DFT results

r²SCAN with semicore states run on underdense amorphous InGaZnO4 of density 5.53 g/cm³, O atom (bonded to 2 In and 2 Zn at 1.89 to 2.21 Å), undefected host, quenched structure no. 5 (remark: such values missed their lab check; a learned potential made the glass) finished: ¹⁷O quadrupole coupling constant (C_Q) = 1.69 MHz
DFT (r2SCAN) run on amorphous 2:1:1 indium-gallium-zinc oxide, O atom (bonded to 3 In and 1 Ga; 2.67 Å from the defect) at interstitial H (charge -1; as a hydroxyl; nearest metals In at 2.6 Å, Zn at 2.6 Å, In at 2.6 Å, In at 2.6 Å and Zn at 2.7 Å) (remark: such values missed their lab check; a learned potential made the glass; it may ionize in a larger cell; metals trap two of the electrons, and in HSE06 such forms are almost never as stable as charge +1) finished: ¹⁷O quadrupole coupling constant (C_Q) = 3.16 MHz, asymmetry parameter η of the electric field gradient tensor = 0.34
HSE06 on r²SCAN geometries run on amorphous 4:1:1 indium-gallium-zinc oxide, O atom (neighbours Zn at 2.02 Å (which has 4 O), In at 2.13 Å (5 O), In at 2.23 Å (5 O), In at 2.26 Å (5 O); 2.54 Å from the defect) at interstitial H (charge -1; as H on metal; nearest metals In at 1.8 Å, In at 2.0 Å, In at 2.9 Å, In at 3.0 Å and Ga at 3.0 Å) (remark: such values missed their lab check; a learned potential made the glass; usually not the lowest form at this charge; the sign means little, as η is near 1) finished: ¹⁷O quadrupole coupling constant (C_Q) = -1.55 MHz, asymmetry parameter η of the electric field gradient tensor = 0.84
HSE06 on r²SCAN geometries run on amorphous 2:3:1 indium-gallium-zinc oxide, O atom (bonded to 1 In, 1 Ga and 1 Zn; 2.86 Å from the defect) at an O vacancy holding two H (charge +2; as one H on metal and a hydroxyl; the missing O was bonded to 2 In, 1 Ga and 1 Zn; nearest metals Ga at 1.8 Å, In at 2.2 Å, Zn at 2.5 Å, In at 2.5 Å and In at 3.6 Å) (remark: such values missed their lab check; a learned potential made the glass) finished: ¹⁷O quadrupole coupling constant (C_Q) = 5.40 MHz
HSE06 on r²SCAN geometries run on amorphous In-Ga-Zn oxide (In:Ga:Zn = 5:1:3), O atom (neighbours Ga at 1.95 Å (which has 4 O), In at 2.10 Å (6 O), In at 2.12 Å (6 O); 3.27 Å from the defect) at an O vacancy (charge 0; the missing O was bonded to 1 Ga and 2 Zn; nearest metals Ga at 1.6 Å, Zn at 1.7 Å, Zn at 1.7 Å, Zn at 3.0 Å and Zn at 3.2 Å) (remark: such values missed their lab check; a learned potential made the glass; the sign means little, as η is near 1) finished: ¹⁷O quadrupole coupling constant (C_Q) = -4.52 MHz, asymmetry parameter η of the electric field gradient tensor = 0.91
LAK on r²SCAN geometries run on amorphous 2:1:3 indium-gallium-zinc oxide, O atom (bonded to 1 In and 2 Zn at 1.85 to 2.15 Å), undefected host, quenched structure no. 1 (remark: such values missed their lab check; a learned potential made the glass) finished: ¹⁷O quadrupole coupling constant (C_Q) = -3.09 MHz
r²SCAN with semicore states run on amorphous ternary oxide containing gallium and zinc in a mole ratio of 5 to 1, O atom (bonded to 3 Ga at 1.82 to 1.94 Å), undefected host, quenched structure no. 2 (remark: such values missed their lab check; a learned potential made the glass) finished: ¹⁷O quadrupole coupling constant (C_Q) = 4.70 MHz
HSE06 on r²SCAN geometries run on amorphous 10:1:1 indium-gallium-zinc oxide, O atom (bonded to 4 In; 3.79 Å from the defect) at an O vacancy holding two H (charge 0; as two H on metals; the missing O was bonded to 3 In and 1 Zn; nearest metals In at 2.1 Å, In at 2.2 Å, Zn at 2.3 Å, In at 3.1 Å and In at 3.2 Å) (remark: such values missed their lab check; a learned potential made the glass) finished: ¹⁷O quadrupole coupling constant (C_Q) = 3.42 MHz
r²SCAN with semicore states run on amorphous ternary oxide containing indium and zinc in a mole ratio of 5 to 1, O atom (bonded to 2 In and 1 Zn at 1.95 to 2.13 Å), undefected host, quenched structure no. 2 (remark: such values missed their lab check; a learned potential made the glass) finished: ¹⁷O quadrupole coupling constant (C_Q) = -3.68 MHz
DFT (r2SCAN) run on amorphous 3:1:2 indium-gallium-zinc oxide, O atom (bonded to 1 In and 2 Ga; 1.68 Å from the defect) at interstitial H (charge +1; as a hydroxyl; nearest metals In at 2.6 Å, In at 2.6 Å, In at 2.7 Å, Ga at 2.8 Å and Ga at 2.9 Å) (remark: such values missed their lab check; a learned potential made the glass; the sign means little, as η is near 1) finished: ¹⁷O quadrupole coupling constant (C_Q) = 3.69 MHz, asymmetry parameter η of the electric field gradient tensor = 0.91
LAK on r²SCAN geometries run on amorphous ternary oxide containing gallium and zinc in a mole ratio of 1 to 2, O atom (bonded to 1 Ga and 2 Zn; 2.95 Å from the defect) at interstitial H (charge -1; as H on metal; nearest metals Ga at 1.6 Å, Zn at 1.8 Å, Zn at 2.8 Å, Ga at 2.9 Å and Ga at 2.9 Å) (remark: such values missed their lab check; a learned potential made the glass; usually not the lowest form at this charge; the sign means little, as η is near 1) finished: ¹⁷O quadrupole coupling constant (C_Q) = -3.89 MHz
DFT (r2SCAN) run on amorphous 1:4:1 indium-gallium-zinc oxide, O atom (bonded to 2 Ga and 1 Zn; 3.42 Å from the defect) at an O vacancy (charge 0; the missing O was bonded to 3 Ga; nearest metals Ga at 1.6 Å, Ga at 1.7 Å, Ga at 2.4 Å, Ga at 2.8 Å and Ga at 3.2 Å) (remark: such values missed their lab check; a learned potential made the glass) finished: ¹⁷O quadrupole coupling constant (C_Q) = 5.18 MHz, asymmetry parameter η of the electric field gradient tensor = 0.70
r²SCAN with semicore states run on amorphous ternary oxide containing indium and zinc in a mole ratio of 1 to 1, O atom (bonded to 1 In and 3 Zn at 1.90 to 2.27 Å), undefected host, quenched structure no. 1 (remark: such values missed their lab check; a learned potential made the glass) finished: ¹⁷O quadrupole coupling constant (C_Q) = 3.59 MHz
r²SCAN with semicore states run on amorphous ternary oxide containing indium and gallium in a mole ratio of 1 to 1, O atom (bonded to 3 Ga at 1.85 to 1.91 Å), undefected host, quenched structure no. 2 (remark: such values missed their lab check; a learned potential made the glass) finished: ¹⁷O quadrupole coupling constant (C_Q) = 5.95 MHz
LAK on r²SCAN geometries run on amorphous 1:2:1 indium-gallium-zinc oxide, O atom (bonded to 1 In, 2 Ga and 1 Zn; 2.80 Å from the defect) at interstitial H (charge -1; as H on metal; nearest metals Ga at 1.6 Å, Zn at 2.1 Å, Ga at 2.7 Å, Ga at 3.1 Å and Ga at 3.2 Å) (remark: such values missed their lab check; a learned potential made the glass; usually not the lowest form at this charge; includes a lasting rearrangement of the glass) finished: ¹⁷O quadrupole coupling constant (C_Q) = -2.51 MHz
LAK on r²SCAN geometries run on amorphous ternary oxide containing indium and gallium in a mole ratio of 1 to 5, O atom (bonded to 3 Ga; 3.46 Å from the defect) at an O vacancy (charge +2; the missing O was bonded to 3 Ga; nearest metals Ga at 2.0 Å, Ga at 2.2 Å, Ga at 2.3 Å, Ga at 3.2 Å and Ga at 3.9 Å) (remark: such values missed their lab check; a learned potential made the glass) finished: ¹⁷O quadrupole coupling constant (C_Q) = -4.48 MHz
r²SCAN with semicore states run on amorphous In-Ga-Zn oxide (In:Ga:Zn = 2:1:2), O atom (bonded to 1 In and 3 Zn at 1.96 to 2.21 Å), defect-free, quenched sample 4 (remark: such values missed their lab check; a learned potential made the glass; the sign means little, as η is near 1) finished: ¹⁷O quadrupole coupling constant (C_Q) = -3.43 MHz
LAK on r²SCAN geometries run on amorphous In-Ga-Zn oxide (In:Ga:Zn = 1:1:2), O atom (neighbours Ga at 1.92 Å (which has 4 O), Zn at 1.99 Å (4 O), Zn at 2.06 Å (4 O), In at 2.28 Å (6 O); 2.36 Å from the defect) at an O vacancy holding one H (charge +1; as H on metal; the missing O was bonded to 2 Ga and 1 Zn; nearest metals Ga at 1.7 Å, Ga at 1.9 Å, Zn at 2.0 Å, In at 3.2 Å and Zn at 3.4 Å) (remark: such values missed their lab check; a learned potential made the glass) finished: ¹⁷O quadrupole coupling constant (C_Q) = 2.18 MHz, asymmetry parameter η of the electric field gradient tensor = 0.31
HSE06 on r²SCAN geometries run on In2O3 in the amorphous state, O atom (bonded to 4 In; 3.53 Å from the defect) at an O vacancy (charge 0; the missing O was bonded to 4 In; nearest metals In at 1.6 Å, In at 2.1 Å, In at 2.1 Å and In at 2.7 Å) (remark: such values missed their lab check; a learned potential made the glass; it may ionize in a larger cell) finished: ¹⁷O quadrupole coupling constant (C_Q) = -2.24 MHz
LAK on r²SCAN geometries run on amorphous In-Ga oxide (In:Ga = 3:1), O atom (bonded to 3 In and 1 Ga at 1.87 to 2.51 Å), defect-free, quenched sample 1 (remark: such values missed their lab check; a learned potential made the glass) finished: ¹⁷O quadrupole coupling constant (C_Q) = -3.16 MHz
HSE06 on r²SCAN geometries run on amorphous ternary oxide containing indium and gallium in a mole ratio of 1 to 2, O atom (bonded to 2 In and 2 Ga at 1.88 to 2.39 Å), undefected host, quenched structure no. 1 (remark: such values missed their lab check; a learned potential made the glass) finished: ¹⁷O quadrupole coupling constant (C_Q) = -2.80 MHz
r²SCAN with semicore states run on amorphous 1:1:4 indium-gallium-zinc oxide, O atom (bonded to 1 In, 1 Ga and 2 Zn at 1.84 to 2.35 Å), undefected host, quenched structure no. 4 (remark: such values missed their lab check; a learned potential made the glass; the sign means little, as η is near 1) finished: ¹⁷O quadrupole coupling constant (C_Q) = -2.16 MHz
HSE06 on r²SCAN geometries run on amorphous Ga-Zn oxide (Ga:Zn = 1:1), O atom (bonded to 2 Ga and 1 Zn; 3.51 Å from the defect) at interstitial H (charge -1; as H on metal; nearest metals Ga at 1.6 Å, Ga at 2.2 Å, Ga at 3.0 Å, Zn at 3.1 Å and Zn at 3.3 Å) (remark: such values missed their lab check; a learned potential made the glass; usually not the lowest form at this charge) finished: ¹⁷O quadrupole coupling constant (C_Q) = 5.05 MHz
LAK on r²SCAN geometries run on amorphous 1:3:2 indium-gallium-zinc oxide, O atom (bonded to 2 Ga and 1 Zn; 2.84 Å from the defect) at an O vacancy holding one H (charge +1; as H on metal; the missing O was bonded to 3 Ga; nearest metals Ga at 1.7 Å, Ga at 1.9 Å, Ga at 2.0 Å, Zn at 3.5 Å and Zn at 3.5 Å) (remark: such values missed their lab check; a learned potential made the glass) finished: ¹⁷O quadrupole coupling constant (C_Q) = 4.84 MHz
HSE06 on r²SCAN geometries run on amorphous Ga2O3, O atom (bonded to 3 Ga; 2.31 Å from the defect) at an O vacancy holding one H (charge -1; as H on metal; the missing O was bonded to 4 Ga; nearest metals Ga at 1.9 Å, Ga at 2.1 Å, Ga at 2.2 Å, Ga at 2.3 Å and Ga at 3.2 Å) (remark: such values missed their lab check; a learned potential made the glass; metals trap two of the electrons, and in HSE06 such forms are almost never as stable as charge +1) finished: ¹⁷O quadrupole coupling constant (C_Q) = 5.10 MHz
LAK on r²SCAN geometries run on amorphous 4:2:3 indium-gallium-zinc oxide, O atom (bonded to 2 In, 1 Ga and 1 Zn; 3.96 Å from the defect) at an O vacancy holding two H (charge 0; as two H on metals; the missing O was bonded to 3 In; nearest metals In at 1.9 Å, In at 2.2 Å, In at 2.3 Å, Zn at 2.9 Å and Zn at 3.2 Å) (remark: such values missed their lab check; a learned potential made the glass) finished: ¹⁷O quadrupole coupling constant (C_Q) = 2.28 MHz
HSE06 on r²SCAN geometries run on amorphous ternary oxide containing indium and zinc in a mole ratio of 1 to 3, O atom (bonded to 2 In and 2 Zn; to 3 In and 2 Zn without the defect; 2.84 Å from the defect) at an O vacancy holding one H (charge -1; as H on metal; the missing O was bonded to 1 In and 3 Zn; nearest metals Zn at 2.0 Å, Zn at 2.1 Å, Zn at 2.4 Å, In at 2.5 Å and Zn at 3.1 Å) (remark: such values missed their lab check; a learned potential made the glass; it may ionize in a larger cell; metals trap two of the electrons, and in HSE06 such forms are almost never as stable as charge +1; includes a lasting rearrangement of the glass) finished: ¹⁷O quadrupole coupling constant (C_Q) = 1.66 MHz
LAK on r²SCAN geometries run on amorphous Ga-Zn oxide (Ga:Zn = 1:5), O atom (bonded to 4 Zn; 2.79 Å from the defect) at an O vacancy holding one H (charge -1; as H on metal; the missing O was bonded to 1 Ga and 3 Zn; nearest metals Zn at 1.4 Å, Zn at 1.9 Å, Zn at 2.0 Å, Ga at 2.3 Å and Zn at 3.3 Å) (remark: such values missed their lab check; a learned potential made the glass; it may ionize in a larger cell; metals trap two of the electrons, and in HSE06 such forms are almost never as stable as charge +1) finished: ¹⁷O quadrupole coupling constant (C_Q) = 1.63 MHz